DFT results

trigonal LaYAg<sub>2</sub>Sn<sub>2</sub> (No. 156); DFT (r2SCAN); interband ε<sub>2</sub> averaged over 800–2500 nm: 16
hexagonal ScNi<sub>3</sub>Ga<sub>2</sub> (No. 191); DFT (r2SCAN); Bader volume averaged over Sc sites: 11.7 Å³; Bader volume averaged over Ni sites: 14.6 Å³; Bader volume averaged over Ga sites: 13.8 Å³